Computed values

r²SCAN with HSE06 band edges predicts that a tungsten dopant on a titanium site in cubic SrTiO3 [Pm-3m, No. 221] (under the most favourable growth conditions for the dopant, Δμ_W = 0 eV and Δμ_Ti = -3.6 eV relative to the elemental phases) (remark: not checked against measurements) has a formation energy in the +2 charge state with the Fermi level at the valence band maximum of -6.01 eV and a formation energy with the Fermi level at midgap of -2.68 eV.

r²SCAN with HSE06 band edges predicts that Zr on Ge's site in α-quartz GeO2 [P3121] (in the growth that favours it most, with chemical potentials relative to the elements of -6.26 eV for Zr and 0 eV for Ge) (remark: not checked against measurements) has a formation energy in the +2 charge state with the Fermi level at the valence band maximum of 0.16 eV, a formation energy in the 0 charge state with the Fermi level at the valence band maximum of 1.58 eV and a formation energy with the Fermi level at midgap of 1.58 eV.

HSE gives a nitrogen dopant on an oxygen site in tetragonal HfO2 (Δμi = 0 for all elements, relative to the elemental phases) (remark: an unsure finite-size correction; not checked against measurements) a formation energy in the +5 charge state with the Fermi level at the valence band maximum of -5.32 eV.

r²SCAN+rVV10 with HSE06 band edges gives a tin dopant on a tellurium site in hexagonal MoTe2 (under the most favourable growth conditions for the dopant, Δμ_Sn = -0.21 eV and Δμ_Te = -0.35 eV relative to the elemental phases) (remark: not checked against measurements) a formation energy in the 0 charge state with the Fermi level at the valence band maximum of 1.90 eV, a formation energy in the -1 charge state with the Fermi level at the valence band maximum of 2.54 eV, a formation energy in the -2 charge state with the Fermi level at the valence band maximum of 3.51 eV and a formation energy with the Fermi level at midgap of 1.90 eV.

r²SCAN with HSE06 band edges gives a molybdenum dopant on a hafnium site in hafnon (HfSiO4) (under the most favourable growth conditions for the dopant, Δμ_Mo = -2.09 eV and Δμ_Hf = -7.4 eV relative to the elemental phases) (remark: an unsure finite-size correction; not checked against measurements) a formation energy in the -4 charge state with the Fermi level at the valence band maximum of 25.86 eV.

r²SCAN with HSE06 band edges + a hydrogenic model with r²SCAN's band mass predicts that platinum in an interstitial position in rutile SnO2 (dopant-favourable growth limit, μ_Pt − μ_Pt(elemental) = 0 eV) (remark: a lower state may be missing; not checked against measurements) has a formation energy in the +1 charge state with the Fermi level at the valence band maximum of 3.16 eV and a formation energy in the 0 charge state with the Fermi level at the valence band maximum of 5.99 eV.

r²SCAN with HSE06 band edges gives silicon in an interstitial position in scandium aluminum nitride ScAl7N8 [Cm, No. 8] (chemically ordered alloy, growth conditions giving the lowest formation energy, Δμ(Si) = 0 eV with respect to elemental Si) (remark: a lower state may be missing; not converged with the cell's size; not checked against measurements) a formation energy in the -1 charge state with the Fermi level at the valence band maximum of 11.43 eV and a formation energy in the -2 charge state with the Fermi level at the valence band maximum of 15.72 eV.

r²SCAN with HSE06 band edges gives a rhodium dopant on an aluminum site in corundum (Al2O3) (under the most favourable growth conditions for the dopant, Δμ_Rh = 0 eV and Δμ_Al = -5.93 eV relative to the elemental phases) (remark: not checked against measurements) a formation energy in the +2 charge state with the Fermi level at the valence band maximum of -2.08 eV, a formation energy in the +1 charge state with the Fermi level at the valence band maximum of -1.24 eV, a formation energy in the 0 charge state with the Fermi level at the valence band maximum of 0.71 eV, a formation energy in the -1 charge state with the Fermi level at the valence band maximum of 6.29 eV, a formation energy in the -2 charge state with the Fermi level at the valence band maximum of 12.62 eV and a formation energy with the Fermi level at midgap of 0.71 eV.

r²SCAN+rVV10 with HSE06 band edges gives a vanadium dopant on a boron site in hexagonal BN (under the most favourable growth conditions for the dopant, Δμ_V = -0.96 eV and Δμ_B = -0.9 eV relative to the elemental phases) (remark: not converged with the cell's size; an unsure finite-size correction; not checked against measurements) a formation energy in the +2 charge state with the Fermi level at the valence band maximum of 1.19 eV.

r²SCAN with HSE06 band edges predicts that chromium in an interstitial position in zinc-blende AlP (dopant-favourable growth limit, μ_Cr − μ_Cr(elemental) = -0.06 eV) (remark: a lower state may be missing; not checked against measurements) has a formation energy in the +2 charge state with the Fermi level at the valence band maximum of -0.07 eV, a formation energy in the +1 charge state with the Fermi level at the valence band maximum of 0.20 eV and a formation energy with the Fermi level at midgap of 1.34 eV.

r²SCAN with HSE06 band edges gives a gold dopant on an aluminum site in CuAu-I GaAlAs2 (ordered alloy, under the most favorable growth conditions for the defect, Δμ_Au = 0 eV and Δμ_Al = -1.17 eV relative to the elemental phases) (remark: not checked against measurements) a formation energy in the 0 charge state with the Fermi level at the valence band maximum of 1.74 eV, a formation energy in the -1 charge state with the Fermi level at the valence band maximum of 2.37 eV, a formation energy in the -2 charge state with the Fermi level at the valence band maximum of 3.43 eV and a formation energy with the Fermi level at midgap of 1.45 eV.

r²SCAN with HSE06 band edges predicts that lithium in an interstitial position in zinc-blende GaAs [F-43m, No. 216] (dopant-favourable growth limit, μ_Li − μ_Li(elemental) = -0.87 eV) (remark: a lower state may be missing; not checked against measurements) has a formation energy in the +1 charge state with the Fermi level at the valence band maximum of -0.16 eV and a formation energy with the Fermi level at midgap of 0.51 eV.